Ba2AgO2Cl (space group R-3m)
functional: r2SCAN
heat of formation: -2.3 eV/atom

KTlO2 (space group R-3m), face: (0 0 1)
functional: r2SCAN, with faces that PET-OMat relaxed and DFT didn't
nanoparticle formation energy at a size of 5 nm, from slabs relaxed only with a machine-learned interatomic potential: -1.140 eV/atom

Ba2CuO2I (space group R-3m, #166), (0001) surface plane
functional: r2SCAN+rVV10
surface energy per unit area: 0.5 J/m^2

LiRhGa2 (space group Fm-3m, #225), (111) surface plane
functional: r2SCAN+rVV10
E_vac − EF: 3.4 eV